First-principles data

compound  symmetry  case  theory  result
RbCuO  I4/mmm, tetragonal  -  r²SCAN+U  net spin moment 0.0 μB per atom
Cs₂WOF₆(111) slab  Cm, monoclinic  -  r2SCAN  γ_surf 0.1 J/m^2
MoRe₄N₃  P6₃/mmc, hexagonal  -  r2SCAN  volume per atom 11 Å³ per atom
TaCu₃Po₄(101) slab  Fmm2, orthorhombic  -  r2SCAN  γ_surf 0.3 J/m^2
Pr2O2S  P-3m1  temperature: 300  HSE06  κL along c at 300 K (HSE06, phonon BTE) 9.78 W/(m·K)
Ir₄Bi₃Sb₂S₃  R3, rhombohedral  -  r²SCAN+rVV10  bulk modulus 141 GPa
Hf2ONCl2  R3m  -  r2SCAN  plasma energy (minimum over polarisation directions) 0.04 eV; ratio of the two largest principal plasma energies (smaller/larger) 1; solar absorption efficiency of a flat surface 75 %; visible light transmittance of a film 10 nm thick 84 %; localised surface plasmon Q factor (−ε1/ε2) for 633 nm light 0.00; reflectance R at λ = 633 nm 25 %
Cs₂HgSiTe₄  C2, monoclinic  -  r2SCAN  r2SCAN-calculated ε_inf 5.68